Calculated properties

Compound, Symmetry, Case, Functional, Result
ordered Ga0.8Al0.2As0.2Sb0.8, "Cm, No. 8", -, r²SCAN, c-axis lattice parameter 17.60 Å; D_calc 5.186 g/cm^3; avg. NN distance rNN 2.596 Å; mean Ga–neighbor distance (4 nearest neighbors) 2.630 Å
MnMo2V6 (0 1 0) surface, "C2/m, No. 12", 6.4 Å film, r²SCAN+rVV10, surface formation energy 3.20 J m⁻²
Ca2Ni3CuSi2, P3m1, "(11-20) surface, 4.0 Å film", PBEsol, surface formation energy 1.50 J m⁻²
BaK2O9Ta3, "P-3m1, No. 164", -, LAK, DOS near EF (about ±0.4 eV) 0.152 states/eV per atom